LDA predicts that Ca2AuGaO4 (P4/mmm) (remark: doubtful: it includes the strain energy of another functional's geometry) has an E_f of -2.04 eV atom⁻¹.
r2SCAN+D3(BJ) predicts that ordered PtSe1.75Te0.25 (Cm) has an E_f of -0.44 eV atom⁻¹.
PBEsol gives TiPtNi2Si4 (Pm) an E_f of -0.51 eV atom⁻¹.
TPSS predicts that MoBiBr (P-6m2) (remark: doubtful: it includes the strain energy of another functional's geometry) has an E_f of 0.23 eV atom⁻¹.
PBEsol gives Cd2ZrSiO6 (Fm-3m) an E_f of -2.14 eV atom⁻¹.
LDA predicts that TaNbTiVO8 (Cm) has an E_f of -2.98 eV atom⁻¹.
PBE predicts that Rb4CrPtF12 (R-3m) has an E_f of -2.46 eV atom⁻¹.
PBE+U predicts that V2Mn2O3F9 (P1) has an E_f of -2.68 eV atom⁻¹.
RPBE gives B2 CaCd (Pm-3m) an E_f of -0.35 eV atom⁻¹.
r2SCAN gives HoRu2Sn2 (I4/mmm) (remark: doubtful: it includes the strain energy of another functional's geometry) an E_f of -0.29 eV atom⁻¹.
r2SCAN gives Ni3SO6 (R3) (spins ferromagnetic) (remark: doubtful: it includes the strain energy of another functional's geometry) an E_f of -1.01 eV atom⁻¹.
MACE-MPA-0 (machine-learned potential) predicts that ordered Cd0.25Zn0.75S (Amm2) has an E_f of -0.75 eV atom⁻¹.